DFT results

Crystal, Space group, System, Method, Remark, Result
ZnInGaO4 (indium gallium zinc oxide), R3m, "Hf(Ga) center, ordered structure, +1 charge state, defect concentration 1×10²⁰ cm⁻³, electron-phonon scattering neglected", r2SCAN + T-matrix and Boltzmann transport, "this method missed its lab check on dopants that give free carriers; the defect's scattering is probably a little low; the real, disordered material conducts heat much less well", average phonon-defect scattering rate at 0.5 THz 0.019 ns⁻¹; average phonon-defect scattering rate at 1 THz 0.35 ns⁻¹; average phonon-defect scattering rate at 1.5 THz 2.4 ns⁻¹; average phonon-defect scattering rate at 2 THz 12 ns⁻¹; average phonon-defect scattering rate at 3 THz 51 ns⁻¹; average phonon-defect scattering rate at 4 THz 40 ns⁻¹
α-alumina, R-3c, "vanadium atom occupying an aluminum lattice site, q = -1, S = 3/2, without phonon–carrier scattering, n_def = 1×10²⁰ cm⁻³", PBEsol (partly with r2SCAN force constants) + T-matrix and Boltzmann transport, the same calculation in r2SCAN missed its lab check on dopants that give free carriers; the defect's scattering is probably a little low; leaves out scattering by the defect's spin or reorientation, average phonon-defect scattering rate at 2 THz 0.30 ns⁻¹; average phonon-defect scattering rate at 3 THz 1.7 ns⁻¹; average phonon-defect scattering rate at 4 THz 6.9 ns⁻¹; average phonon-defect scattering rate at 6 THz 69 ns⁻¹; average phonon-defect scattering rate at 8 THz 86 ns⁻¹; average phonon-defect scattering rate at 12 THz 100 ns⁻¹
3C-silicon carbide, F-43m, "Mn replacing C, charge state +2, 3 unpaired electrons, off-site Mn resembling a vacancy-interstitial pair, free-carrier scattering neglected, defect concentration 1 × 10²⁰ cm⁻³", HSE06 (partly with r2SCAN force constants) + T-matrix and Boltzmann transport, "the same calculation in r2SCAN missed its lab check on dopants that give free carriers; the defect's scattering is probably a little low; leaves out scattering by the defect's spin or reorientation; from a small supercell, whose images affect the defect strongly", average phonon-defect scattering rate at 2 THz 0.80 ns⁻¹; average phonon-defect scattering rate at 3 THz 8.6 ns⁻¹; average phonon-defect scattering rate at 4 THz 220 ns⁻¹; average phonon-defect scattering rate at 6 THz 200 ns⁻¹; average phonon-defect scattering rate at 8 THz 230 ns⁻¹; average phonon-defect scattering rate at 12 THz 170 ns⁻¹
C (carbon), Fd-3m, "Ni(i) center, neutral, defect concentration 1 × 10²⁰ cm⁻³", PBEsol (partly with r2SCAN force constants) + T-matrix and Boltzmann transport, "the same calculation in r2SCAN missed its lab check; from a small supercell, whose images affect the defect strongly", average phonon-defect scattering rate at 4 THz 260 ns⁻¹; average phonon-defect scattering rate at 6 THz 140 ns⁻¹; average phonon-defect scattering rate at 8 THz 56 ns⁻¹; average phonon-defect scattering rate at 12 THz 88 ns⁻¹; average phonon-defect scattering rate at 16 THz 170 ns⁻¹; average phonon-defect scattering rate at 24 THz 170 ns⁻¹
GaAs (gallium arsenide), -, "Se(As) center, q = +1, defect density 1×10²⁰ cm⁻³, without phonon-carrier scattering", PBEsol (partly with r2SCAN force constants) + T-matrix and Boltzmann transport, the same calculation in r2SCAN missed its lab check on dopants that give free carriers; the defect's scattering is probably a little low, average phonon-defect scattering rate at 0.5 THz 0.0031 ns⁻¹; average phonon-defect scattering rate at 1 THz 0.073 ns⁻¹; average phonon-defect scattering rate at 1.5 THz 1.2 ns⁻¹; average phonon-defect scattering rate at 2 THz 6.2 ns⁻¹; average phonon-defect scattering rate at 3 THz 3.3 ns⁻¹; average phonon-defect scattering rate at 4 THz 6.2 ns⁻¹
rutile SnO2, P42/mnm, "vacancy on Sn's site, charge -4, no free-carrier scattering, 1e20 defects/cm³", r2SCAN + T-matrix and Boltzmann transport, this method missed its lab check on dopants that give free carriers; the defect's scattering is probably a little low; the change in the bonds probably reaches beyond the atoms calculated; a lower structure may have been missed; this charge state may not be the stable one, average phonon-defect scattering rate at 1.5 THz 8.2 ns⁻¹; average phonon-defect scattering rate at 2 THz 33 ns⁻¹; average phonon-defect scattering rate at 3 THz 140 ns⁻¹; average phonon-defect scattering rate at 4 THz 160 ns⁻¹; average phonon-defect scattering rate at 6 THz 230 ns⁻¹; average phonon-defect scattering rate at 8 THz 140 ns⁻¹
MgO, Fm-3m, "Zn on Mg's site, neutral, 1e20 defects/cm³", r2SCAN + T-matrix and Boltzmann transport, this method missed its lab check, average phonon-defect scattering rate at 2 THz 0.37 ns⁻¹; average phonon-defect scattering rate at 3 THz 3.2 ns⁻¹; average phonon-defect scattering rate at 4 THz 29 ns⁻¹; average phonon-defect scattering rate at 6 THz 110 ns⁻¹; average phonon-defect scattering rate at 8 THz 32 ns⁻¹; average phonon-defect scattering rate at 12 THz 28 ns⁻¹
ZnO (zinc oxide), -, "Al(Zn) center, q = +1, defect density 1×10²⁰ cm⁻³, without phonon-carrier scattering", HSE06 (partly with r2SCAN force constants) + T-matrix and Boltzmann transport, the same calculation in r2SCAN missed its lab check on dopants that give free carriers; the defect's scattering is probably a little low; the longest shear waves are probably too slow, average phonon-defect scattering rate at 0.5 THz 0.017 ns⁻¹; average phonon-defect scattering rate at 1 THz 0.22 ns⁻¹